Calculated properties

formula	symmetry	system	functional	remark	result
magnesium oxide	-	Fe_Mg defect, total spin moment of 4 μB in the +2 charge state and 5 μB in the +1 charge state	DD-r2SCAN	such values missed their lab check	ħΩ (charge +2, +2/+1 configuration coordinate) 57 meV; Franck–Condon shift dFC in charge state +1, from the geometry of charge state +2 1.50 eV; dimensionless Huang–Rhys coupling constant S for the defect relaxing in charge state +1 from its charge +2 geometry 23; ħΩ (charge +1, +2/+1 configuration coordinate) 60 meV; emission linewidth at 0 K for electron capture by the +2 charge state 0.81 eV
gallium nitride	-	B_Ga–Li_Ga pair, total spin moment of 0 μB in the 0 charge state and 1 μB in the -1 charge state	r2SCAN	the same atoms are lower as another defect; the spin is unsure; one charge would lose its carrier to a band; one vibration describes it poorly; such values missed their lab check	ħΩ (charge 0, 0/-1 configuration coordinate) 46 meV; ħΩ (charge -1, 0/-1 configuration coordinate) 52 meV
3C-silicon carbide	F-43m	Be_Si defect, total spin moment of 1 μB in the -1 charge state and 0 μB in the -2 charge state	r2SCAN	such values missed their lab check	ħΩ (charge -1, -1/-2 configuration coordinate) 52 meV; Franck–Condon shift dFC in charge state -2, from the geometry of charge state -1 0.64 eV; dimensionless Huang–Rhys coupling constant S for the defect relaxing in charge state -2 from its charge -1 geometry 8.3; ħΩ (charge -2, -1/-2 configuration coordinate) 74 meV
gallium arsenide	-	N_As–V_As pair, net spin moment: 1 μB for charge 0, 0 μB for charge -1, metastable defect configuration for charge 0	r2SCAN	one charge is never the lowest (negative U); one vibration describes it poorly; such values missed their lab check	ħΩ (charge 0, 0/-1 configuration coordinate) 10 meV; dimensionless Huang–Rhys coupling constant S for the defect relaxing in charge state -1 from its charge 0 geometry 43; ħΩ (charge -1, 0/-1 configuration coordinate) 12 meV
rutile tin dioxide	P42/mnm	N_O defect, net spin moment: 1 μB for charge +4, 2 μB for charge +3, metastable defect configuration for charge +4	HSE06	it has rearranged away from the named sites; the same atoms are lower as another defect; one charge is never the lowest (negative U); an unsure charge correction; one vibration describes it poorly; such values missed their lab check	ħΩ (charge +4, +4/+3 configuration coordinate) 67 meV; ħΩ (charge +3, +4/+3 configuration coordinate) 32 meV
argutite (germanium dioxide)	-	Ga_Ge defect, total spin moment of 1 μB in the 0 charge state and 0 μB in the -1 charge state	DD-r2SCAN	such values missed their lab check	ħΩ (charge 0, 0/-1 configuration coordinate) 39 meV; Franck–Condon shift dFC in charge state -1, from the geometry of charge state 0 1.49 eV; dimensionless Huang–Rhys coupling constant S for the defect relaxing in charge state -1 from its charge 0 geometry 30; ħΩ (charge -1, 0/-1 configuration coordinate) 43 meV; emission linewidth at 0 K for electron capture by the 0 charge state 0.65 eV
aluminum arsenide	-	H_i defect, total spin moment of 1 μB in the 0 charge state and 0 μB in the -1 charge state	HSE06	one charge is never the lowest (negative U); such values missed their lab check	ħΩ (charge 0, 0/-1 configuration coordinate) 21 meV; Franck–Condon shift dFC in charge state -1, from the geometry of charge state 0 0.92 eV; dimensionless Huang–Rhys coupling constant S for the defect relaxing in charge state -1 from its charge 0 geometry 38; ħΩ (charge -1, 0/-1 configuration coordinate) 24 meV; emission linewidth at 0 K for electron capture by the 0 charge state 0.34 eV
zinc blende ZnS	-	N_S defect, total spin moment of 0 μB in the +1 charge state and 1 μB in the 0 charge state	r2SCAN	it has rearranged away from the named sites; one vibration describes it poorly; one charge would lose its carrier to a band; such values missed their lab check	ħΩ (charge +1, +1/0 configuration coordinate) 40 meV; dimensionless Huang–Rhys coupling constant S for the defect relaxing in charge state 0 from its charge +1 geometry 120; ħΩ (charge 0, +1/0 configuration coordinate) 28 meV
InGaZnO4	P2/m	vacancy of In next to interstitial H, with its cations ordered, on the In site with 6 O neighbours at a mean 2.19 Å, net spin 1 μB at charge +1 and 0 μB at charge 0	r2SCAN	one charge is never the lowest (negative U); the spin is unsure; such values missed their lab check	ħΩ (charge +1, +1/0 configuration coordinate) 25 meV; Franck–Condon shift dFC in charge state 0, from the geometry of charge state +1 1.36 eV; dimensionless Huang–Rhys coupling constant S for the defect relaxing in charge state 0 from its charge +1 geometry 42; ħΩ (charge 0, +1/0 configuration coordinate) 29 meV
gallium phosphide	-	Mn_Ga defect, total spin moment of 4 μB in the 0 charge state and 5 μB in the -1 charge state	HISS	such values missed their lab check	ħΩ (charge 0, 0/-1 configuration coordinate) 19 meV; Franck–Condon shift dFC in charge state -1, from the geometry of charge state 0 0.12 eV; dimensionless Huang–Rhys coupling constant S for the defect relaxing in charge state -1 from its charge 0 geometry 4.9; ħΩ (charge -1, 0/-1 configuration coordinate) 22 meV; emission linewidth at 0 K for electron capture by the 0 charge state 0.14 eV
HfZrO4	Pc	Mg on Hf's site next to interstitial H, net spin 1 μB at charge 0 and 0 μB at charge -1, in a metastable form at charge 0	DD-r2SCAN	one charge is never the lowest (negative U); such values missed their lab check	ħΩ (charge 0, 0/-1 configuration coordinate) 29 meV; Franck–Condon shift dFC in charge state -1, from the geometry of charge state 0 1.84 eV; dimensionless Huang–Rhys coupling constant S for the defect relaxing in charge state -1 from its charge 0 geometry 53; ħΩ (charge -1, 0/-1 configuration coordinate) 31 meV; emission linewidth at 0 K for electron capture by the 0 charge state 0.62 eV
β-silicon nitride	-	Hf_Si–V_N pair, at the N site with 3 Si neighbors (average distance 1.73 Å), spin moment 1 μB in the +2 charge state and 0 μB in the +1 charge state	HSE06	one charge is never the lowest (negative U); one vibration describes it poorly; such values missed their lab check	ħΩ (charge +2, +2/+1 configuration coordinate) 22 meV; dimensionless Huang–Rhys coupling constant S for the defect relaxing in charge state +1 from its charge +2 geometry 46; ħΩ (charge +1, +2/+1 configuration coordinate) 34 meV; emission linewidth at 0 K for electron capture by the +2 charge state 0.47 eV
tetragonal strontium titanate	-	V_Ti defect, net spin moment: 0 μB for charge -2, 1 μB for charge -3, metastable defect configuration for charge -2	DD-r2SCAN	one charge is never the lowest (negative U); one vibration describes it poorly; depends on the cell's size; may include a distortion of the host itself; such values missed their lab check	ħΩ (charge -2, -2/-3 configuration coordinate) 60 meV; ħΩ (charge -3, -2/-3 configuration coordinate) 26 meV
ferroelectric orthorhombic hafnium oxide	-	La_Hf defect, total spin moment of 3 μB in the +2 charge state and 2 μB in the +1 charge state	HSE06	the same atoms are lower as another defect; the spin is unsure; such values missed their lab check	ħΩ (charge +2, +2/+1 configuration coordinate) 28 meV; Franck–Condon shift dFC in charge state +1, from the geometry of charge state +2 1.50 eV; dimensionless Huang–Rhys coupling constant S for the defect relaxing in charge state +1 from its charge +2 geometry 43; ħΩ (charge +1, +2/+1 configuration coordinate) 31 meV; emission linewidth at 0 K for electron capture by the +2 charge state 0.61 eV
beta-gallium oxide	-	Ca_Ga defect, at the Ga site with 6 O neighbors (average distance 2.00 Å), spin moment 1 μB in the 0 charge state and 0 μB in the -1 charge state	HSE06	such values missed their lab check	ħΩ (charge 0, 0/-1 configuration coordinate) 28 meV; Franck–Condon shift dFC in charge state -1, from the geometry of charge state 0 1.31 eV; dimensionless Huang–Rhys coupling constant S for the defect relaxing in charge state -1 from its charge 0 geometry 33; ħΩ (charge -1, 0/-1 configuration coordinate) 35 meV; emission linewidth at 0 K for electron capture by the 0 charge state 0.57 eV
zircon-type hafnium silicate	-	B_Si defect, total spin moment of 2 μB in the +1 charge state and 1 μB in the 0 charge state	r2SCAN	the same atoms are lower as another defect; one charge would lose its carrier to a band; such values missed their lab check	ħΩ (charge +1, +1/0 configuration coordinate) 21 meV; Franck–Condon shift dFC in charge state 0, from the geometry of charge state +1 0.75 eV; dimensionless Huang–Rhys coupling constant S for the defect relaxing in charge state 0 from its charge +1 geometry 20; ħΩ (charge 0, +1/0 configuration coordinate) 27 meV; emission linewidth at 0 K for electron capture by the +1 charge state 0.50 eV
alpha-quartz SiO2	P3221	C on Si's site next to a vacancy of O, net spin 1 μB at charge +1 and 0 μB at charge 0, in a metastable form at charge +1	r2SCAN	one charge is never the lowest (negative U); one vibration describes it poorly; such values missed their lab check	ħΩ (charge +1, +1/0 configuration coordinate) 21 meV; dimensionless Huang–Rhys coupling constant S for the defect relaxing in charge state 0 from its charge +1 geometry 79; ħΩ (charge 0, +1/0 configuration coordinate) 35 meV; emission linewidth at 0 K for electron capture by the +1 charge state 0.51 eV
anatase titanium dioxide	-	Mg_Ti defect, total spin moment of 1 μB in the +1 charge state and 0 μB in the 0 charge state	r2SCAN	the same atoms are lower as another defect; such values missed their lab check	ħΩ (charge +1, +1/0 configuration coordinate) 34 meV; Franck–Condon shift dFC in charge state 0, from the geometry of charge state +1 1.24 eV; dimensionless Huang–Rhys coupling constant S for the defect relaxing in charge state 0 from its charge +1 geometry 25; ħΩ (charge 0, +1/0 configuration coordinate) 43 meV; emission linewidth at 0 K for electron capture by the +1 charge state 0.61 eV
bixbyite In2O3	Ia-3	vacancy of In next to a vacancy of O, on the In site with 6 O neighbours at a mean 2.19 Å, net spin 2 μB at charge +3 and 1 μB at charge +2	r2SCAN	the same atoms are lower as another defect; one charge would lose its carrier to a band; such values missed their lab check	ħΩ (charge +3, +3/+2 configuration coordinate) 23 meV; Franck–Condon shift dFC in charge state +2, from the geometry of charge state +3 0.73 eV; dimensionless Huang–Rhys coupling constant S for the defect relaxing in charge state +2 from its charge +3 geometry 19; ħΩ (charge +2, +3/+2 configuration coordinate) 31 meV; emission linewidth at 0 K for electron capture by the +3 charge state 0.43 eV
silicon	-	Zn_Si–Co_i pair, total spin moment of 0 μB in the +1 charge state and 1 μB in the 0 charge state	DD-r2SCAN	may be a broken-symmetry spin state; the spin is unsure; such values missed their lab check	ħΩ (charge +1, +1/0 configuration coordinate) 19 meV; Franck–Condon shift dFC in charge state 0, from the geometry of charge state +1 0.10 eV; dimensionless Huang–Rhys coupling constant S for the defect relaxing in charge state 0 from its charge +1 geometry 4.5; ħΩ (charge 0, +1/0 configuration coordinate) 22 meV
cubic scandium oxide	Ia-3	V_Sc defect, at the Sc site with 6 O neighbors (average distance 2.12 Å), spin moment 1 μB in the +2 charge state and 0 μB in the +1 charge state	r2SCAN	the same atoms are lower as another defect; the spin is unsure; may be a broken-symmetry spin state; such values missed their lab check	ħΩ (charge +2, +2/+1 configuration coordinate) 36 meV; Franck–Condon shift dFC in charge state +1, from the geometry of charge state +2 0.81 eV; dimensionless Huang–Rhys coupling constant S for the defect relaxing in charge state +1 from its charge +2 geometry 15; ħΩ (charge +1, +2/+1 configuration coordinate) 44 meV; emission linewidth at 0 K for electron capture by the +2 charge state 0.46 eV